{"compound": "Ca2FeSn2", "space_group": "C2/m", "method": "r2SCAN", "logarithmic volume derivative of the magnetic moment": 0.35, "incompressibility K [GPa]": 50.3}
{"compound": "Zr5MnRu4", "space_group": "P4/mmm", "method": "r2SCAN", "logarithmic volume derivative of the magnetic moment": 2.90, "incompressibility K [GPa]": 128}
{"compound": "BaLaNiNbO6", "space_group": "P1", "method": "r2SCAN+U", "logarithmic volume derivative of the magnetic moment": 0.00, "incompressibility K [GPa]": 151}
{"compound": "Zr5Mn4Au", "space_group": "P4/mmm", "method": "r2SCAN", "logarithmic volume derivative of the magnetic moment": 0.84, "incompressibility K [GPa]": 90.9}
{"compound": "ScNi5P2", "space_group": "Immm", "method": "r2SCAN", "logarithmic volume derivative of the magnetic moment": 3.31, "incompressibility K [GPa]": 185}
{"compound": "Ca6Pt2In", "space_group": "Immm", "method": "r2SCAN", "logarithmic volume derivative of the magnetic moment": -0.69, "incompressibility K [GPa]": 37.8}
{"compound": "La4PtAu", "space_group": "P21/m", "method": "r2SCAN", "logarithmic volume derivative of the magnetic moment": 5.23, "incompressibility K [GPa]": 36.7}
{"compound": "PdInTeO6", "space_group": "P42nm", "method": "r2SCAN", "logarithmic volume derivative of the magnetic moment": -0.51, "incompressibility K [GPa]": 171}
{"compound": "PrFeGe3", "space_group": "I4mm", "method": "r2SCAN", "remark": "4f moments left out", "logarithmic volume derivative of the magnetic moment": 3.48, "incompressibility K [GPa]": 85.1}
{"compound": "Ni2Pd9Cu", "space_group": "P4/mmm", "method": "r2SCAN", "logarithmic volume derivative of the magnetic moment": 1.21, "incompressibility K [GPa]": 176}
{"compound": "NiPd5Zn4", "space_group": "P4/mmm", "method": "r2SCAN", "logarithmic volume derivative of the magnetic moment": 1.14, "incompressibility K [GPa]": 163}
{"compound": "Ba2In", "space_group": "I4/mmm", "method": "r2SCAN", "logarithmic volume derivative of the magnetic moment": 1.95}